{"formula": "PdKCsC2", "sg": "P3m1", "xc": "mBJ", "electron effective mass [electron masses]": 0.61}
{"formula": "Ga2Cd2O5", "sg": "R3m", "xc": "MACE-MPA-0 (machine-learned potential)", "lowest optical phonon at the zone centre (negative if imaginary) [cm⁻¹]": 38.41}
{"formula": "CoRuV6", "sg": "Pm-3", "xc": "HSE06", "formation energy [eV per atom]": -0.20}
{"formula": "NbTaCd4N6", "sg": "C2", "xc": "r2SCAN", "formation energy [eV per atom]": -0.35}
{"formula": "Sc2O", "sg": "P-3m1", "xc": "r2SCAN", "resistivity from phonons at 300 K (in the basal plane) [μΩ cm]": 57.27, "resistivity from phonons at 300 K (along c) [μΩ cm]": 51.35, "electron-phonon coupling constant λ": 0.606, "electrons' mean free path at 300 K [nm]": 2.354}
{"formula": "SnRh2Cr", "sg": "I4/mmm", "xc": "PBEsol+DMFT", "largest lasting moment of a d shell in the paramagnet [μB]": 3.512, "largest instantaneous moment of a d shell [μB]": 3.747}
{"formula": "ordered Ga0.8Al0.2As", "sg": "Imm2", "xc": "r²SCAN+D3(BJ)", "theoretical smallest direct gap [eV]": 1.360, "observed": "Ga0.8Al0.2As (alloy, F-43m): band gap 1.76 eV (film, low temperature, -400 mV bias, photocurrent onset)"}
{"formula": "Bi2OS2", "sg": "P4/nmm", "case": "biaxial ε∥ = +3%, (001) plane", "xc": "r²SCAN+D3(BJ)", "volume [Å³ per atom]": 22.4}
{"formula": "Ga7PAs5Sb", "sg": "R3m", "xc": "r2SCAN", "remark": "without LO-TO splitting", "highest zone-center phonon [cm⁻¹]": 358}
{"formula": "ordered Mg0.75Zn0.25Pt", "sg": "I4/mmm", "xc": "PET-OMAD-S (machine-learned potential)", "elastic constant C44 [GPa]": 83.73, "Poisson's ratio (Hill average)": 0.302, "longitudinal speed of sound in a polycrystal [km/s]": 4.232, "transverse speed of sound in a polycrystal [km/s]": 2.255, "elastic Debye temperature [K]": 304.6}
{"formula": "Sc2Cu3Ga", "sg": "R-3m", "xc": "r²SCAN+D3(BJ)-ATM", "volume [Å³ per atom]": 15.1}
{"formula": "AgLa2Si", "sg": "Fm-3m", "xc": "MACE-MPA-0 (machine-learned potential)", "longitudinal speed of sound in a polycrystal [km/s]": 3.487, "transverse speed of sound in a polycrystal [km/s]": 1.734, "elastic Debye temperature [K]": 194.8}
{"formula": "P2OS2", "sg": "Cmc21", "xc": "HSE06+D3(BJ)", "remark": "without LO-TO splitting", "highest zone-center phonon [cm⁻¹]": 1191}
{"formula": "Sn2K2Se5S", "sg": "P1", "xc": "r²SCAN+D3(BJ)", "formation energy [eV per atom]": -0.78}
{"formula": "Hf3Co6Al2In", "sg": "Immm", "xc": "HSE06", "remark": "doubtful", "formation energy [eV per atom]": -0.51}
{"formula": "Ga2Zn2TbSr", "sg": "P-3m1", "xc": "PBEsol", "remark": "without LO-TO splitting", "highest zone-center phonon [cm⁻¹]": 209}
{"formula": "Pt2Si2S3O3", "sg": "Cm", "xc": "LDA", "remark": "doubtful: it includes the strain energy of another functional's geometry", "energy of mixing from PtSiS3 and PtSiO3 in the C2/m structure [meV/atom]": -1.352}
{"formula": "Pt3CdAg", "sg": "P2/m", "xc": "r2SCAN", "volume [Å³ per atom]": 16.2}
{"formula": "GaPd2La", "sg": "R-3m", "xc": "HSE06", "bulk modulus [GPa]": 88}
{"formula": "Bi2PbSnO6", "sg": "R-3", "xc": "PBEsol", "electron effective mass [electron masses]": 0.69}
{"formula": "Zr3Ti6CN2", "sg": "C2/m", "xc": "PBEsol", "lowest optical phonon at the zone centre (negative if imaginary) [cm⁻¹]": 117.9}
{"formula": "Ga4CuAu", "sg": "P4/mmm", "xc": "r2SCAN", "formation energy [eV per atom]": -0.16}
{"formula": "BAl3P3As", "sg": "Pmm2", "xc": "PBEsol", "volume [Å³ per atom]": 18.6}
{"formula": "ZnMoSb", "sg": "I4mm", "xc": "PBEsol", "density of states within about 0.2 eV of the Fermi level [states/eV per atom]": 0.823, "mean Fermi velocity [10⁵ m/s]": 2.581, "shear modulus (Hill average) [GPa]": 86.21, "Young's modulus (Hill average) [GPa]": 216.8, "elastic constant C11 [GPa]": 211.1, "elastic constant C12 [GPa]": 137.1}